First-principles data

Crystal; Symmetry; Theory; Result
Rb5Gd2Sc3O10; Cmcm, orthorhombic; r²SCAN+rVV10; "volumetric mass density 5.51 g/cm³; decomposition energy (negative if stable) 25 meV/atom; cohesive energy 5.64 eV/atom"
Ru2Be; P-3m1, trigonal; r2SCAN; "volumetric mass density 9.56 g/cm³; cohesive energy 5.37 eV/atom; electronic density of states at the Fermi level N(E_F) 0.956 per eV per atom"
TiCo7Ga16; I4/mmm; r2SCAN; "volumetric mass density 7.11 g/cm³; decomposition energy (negative if stable) 46 meV/atom; cohesive energy 3.66 eV/atom; electronic density of states at the Fermi level N(E_F) 0.43 per eV per atom"
Cd6Zr7Tc(BO3)14; R-3, rhombohedral; r2SCAN; "volumetric mass density 4.81 g/cm³; decomposition energy (negative if stable) 35 meV/atom; cohesive energy 6.36 eV/atom"